DFT results

When Mo vacancy in MoN2 in P63/mmc is calculated with r²SCAN with HSE06 band edges (remark: further charges may be stable), the zero phonon line (hole capture at charge -2) is 0.82 eV, the relaxation energy (hole capture at charge -2) is 0.06 eV, the emission peak if radiative (hole capture at charge -2) is 0.76 eV and the emission width at 300 K (hole capture at charge -2) is 0.13 eV.

When a Mg dopant on a Bi site in bismuth triiodide in P$\bar{3}$1m, #162 is calculated with r²SCAN+rVV10 with HSE06 band edges (remark: further charges may be stable), the zero phonon line (electron capture at charge 0) is 2.06 eV, the relaxation energy (electron capture at charge 0) is 0.87 eV, the mean phonon energy (electron capture at charge 0) is 14 meV, the lower bound on the Huang Rhys factor (electron capture at charge 0) is 61.2, the classical barrier to nonradiative capture (electron capture at charge 0) is 0.41 eV and the emission peak if radiative (electron capture at charge 0) is 1.20 eV.

We ran HSE06 on an O vacancy in hexagonal lanthanum oxide in P$\bar{3}$m1, #164 (Wyckoff 2d, x = 1/3, y = 2/3, z = 0.65) (remark: further charges may be stable) and found that its zero phonon line (hole capture at charge +1) is 3.84 eV, its relaxation energy (hole capture at charge +1) is 1.14 eV, its mean phonon energy (hole capture at charge +1) is 38 meV, its lower bound on the Huang Rhys factor (hole capture at charge +1) is 29.7, its classical barrier to nonradiative capture (hole capture at charge +1) is 1.60 eV and its emission peak if radiative (hole capture at charge +1) is 2.70 eV.

When a Mg vacancy in magnesium oxide in Fm$\bar{3}$m, #225 is calculated with HSE06, the zero phonon line (electron capture at charge -1) is 5.45 eV, the relaxation energy (electron capture at charge -1) is 1.25 eV, the mean phonon energy (electron capture at charge -1) is 65 meV, the lower bound on the Huang Rhys factor (electron capture at charge -1) is 19.3, the classical barrier to nonradiative capture (electron capture at charge -1) is 3.54 eV and the emission peak if radiative (electron capture at charge -1) is 4.20 eV.

We ran r²SCAN with HSE06 band edges on interstitial Lu in Lu2SiO5 in P21/c and found that its zero phonon line (hole capture at charge +2) is 4.07 eV, its relaxation energy (hole capture at charge +2) is 1.30 eV, its mean phonon energy (hole capture at charge +2) is 51 meV, its classical barrier to nonradiative capture (hole capture at charge +2) is 1.48 eV, its emission peak if radiative (hole capture at charge +2) is 2.77 eV and its emission width at 300 K (hole capture at charge +2) is 0.70 eV.

We ran r²SCAN with HSE06 band edges on a H interstitial in BaO$_{8}$P$_{2}$Pd in C2/m, #12 (remark: further charges may be stable) and found that its zero phonon line (hole capture at charge 0) is 1.51 eV, its relaxation energy (hole capture at charge 0) is 0.65 eV, its mean phonon energy (hole capture at charge 0) is 87 meV, its lower bound on the Huang Rhys factor (hole capture at charge 0) is 7.4, its classical barrier to nonradiative capture (hole capture at charge 0) is 0.29 eV and its emission peak if radiative (hole capture at charge 0) is 0.87 eV.

We ran r²SCAN with HSE06 band edges on Co on In's site in Ca3In2Si3O12 in Ia-3d (remark: further charges may be stable) and found that its zero phonon line (hole capture at charge -1) is 2.88 eV, its relaxation energy (hole capture at charge -1) is 0.86 eV, its mean phonon energy (hole capture at charge -1) is 79 meV, its lower bound on the Huang Rhys factor (hole capture at charge -1) is 10.9, its classical barrier to nonradiative capture (hole capture at charge -1) is 1.19 eV and its emission peak if radiative (hole capture at charge -1) is 2.02 eV.

We ran r²SCAN with HSE06 band edges on an As vacancy in AsBePSn in I2$_{1}$2$_{1}$2$_{1}$, #24 and found that its zero phonon line (hole capture at charge -1) is 0.87 eV, its relaxation energy (hole capture at charge -1) is 0.18 eV, its mean phonon energy (hole capture at charge -1) is 27 meV, its lower bound on the Huang Rhys factor (hole capture at charge -1) is 6.6, its classical barrier to nonradiative capture (hole capture at charge -1) is 0.67 eV and its emission peak if radiative (hole capture at charge -1) is 0.69 eV.

We ran r²SCAN with HSE06 band edges on Cd vacancy in Mg4CdS5 in I-4m2 and found that its zero phonon line (electron capture at charge -1) is 1.64 eV, its relaxation energy (electron capture at charge -1) is 0.60 eV, its mean phonon energy (electron capture at charge -1) is 32 meV, its lower bound on the Huang Rhys factor (electron capture at charge -1) is 18.7, its classical barrier to nonradiative capture (electron capture at charge -1) is 0.44 eV and its emission peak if radiative (electron capture at charge -1) is 1.03 eV.

We ran r²SCAN+rVV10 with HSE06 band edges on As on Se's site in 1T-SnSe2 in P-3m1 and found that its zero phonon line (hole capture at charge -1) is 0.66 eV, its relaxation energy (hole capture at charge -1) is 0.22 eV, its mean phonon energy (hole capture at charge -1) is 17 meV, its lower bound on the Huang Rhys factor (hole capture at charge -1) is 13.0, its classical barrier to nonradiative capture (hole capture at charge -1) is 0.22 eV and its emission peak if radiative (hole capture at charge -1) is 0.44 eV.

When P vacancy in AgBiP2Se6 in R-3 (site 6c at 0 0 0.22) is calculated with r²SCAN+rVV10 with HSE06 band edges (remark: further charges may be stable), the zero phonon line (electron capture at charge +1) is 1.09 eV, the relaxation energy (electron capture at charge +1) is 0.62 eV, the emission peak if radiative (electron capture at charge +1) is 0.47 eV and the emission width at 300 K (electron capture at charge +1) is 0.43 eV.

When a S antisite on the Ga site in zinc thiogallate in P$\bar{4}$2m, #111 is calculated with r²SCAN with HSE06 band edges, the zero phonon line (electron capture at charge 0) is 1.66 eV, the relaxation energy (electron capture at charge 0) is 0.51 eV, the mean phonon energy (electron capture at charge 0) is 35 meV, the lower bound on the Huang Rhys factor (electron capture at charge 0) is 14.7, the classical barrier to nonradiative capture (electron capture at charge 0) is 0.65 eV and the emission peak if radiative (electron capture at charge 0) is 1.15 eV.

When Ti on Al's site in AlN in Fm-3m is calculated with r²SCAN with HSE06 band edges, the zero phonon line (electron capture at charge +1) is 3.20 eV, the relaxation energy (electron capture at charge +1) is 0.72 eV, the mean phonon energy (electron capture at charge +1) is 100 meV, the lower bound on the Huang Rhys factor (electron capture at charge +1) is 7.2, the classical barrier to nonradiative capture (electron capture at charge +1) is 2.12 eV and the emission peak if radiative (electron capture at charge +1) is 2.48 eV.

We ran r²SCAN with HSE06 band edges on a F dopant on a S site in AgBi$_{2}$InS$_{5}$ in Cmc2$_{1}$, #36 (4a (0, 0.43, 0.93)) and found that its zero phonon line (hole capture at charge 0) is 1.33 eV, its relaxation energy (hole capture at charge 0) is 0.65 eV, its mean phonon energy (hole capture at charge 0) is 14 meV, its lower bound on the Huang Rhys factor (hole capture at charge 0) is 45.4, its classical barrier to nonradiative capture (hole capture at charge 0) is 0.18 eV and its emission peak if radiative (hole capture at charge 0) is 0.68 eV.

We ran r²SCAN+rVV10 with HSE06 band edges on interstitial Te in Al2SiTe in I-42d and found that its zero phonon line (electron capture at charge +2) is 0.93 eV, its relaxation energy (electron capture at charge +2) is 0.08 eV, its emission peak if radiative (electron capture at charge +2) is 0.85 eV and its emission width at 300 K (electron capture at charge +2) is 0.15 eV.

When Al on Ge's site in beta-GeS2 in P21/c (site 4e at 0.17 0.69 0.78) is calculated with r²SCAN+rVV10 with HSE06 band edges, the zero phonon line (electron capture at charge 0) is 2.49 eV, the relaxation energy (electron capture at charge 0) is 0.38 eV, the mean phonon energy (electron capture at charge 0) is 39 meV, the lower bound on the Huang Rhys factor (electron capture at charge 0) is 9.8, the classical barrier to nonradiative capture (electron capture at charge 0) is 2.91 eV and the emission peak if radiative (electron capture at charge 0) is 2.11 eV.